Simulation summary

Compound; Space group; Theory; Highest pure quadrupole resonance frequency of bismuth-209 [MHz]
bismuth bromide; P2₁/c; r²SCAN+D4; 26.7
bismuth tellurochloride; P6₃mc; r²SCAN+D4; 1.10
Bi2BrCl; C2/m; r2SCAN; 279.9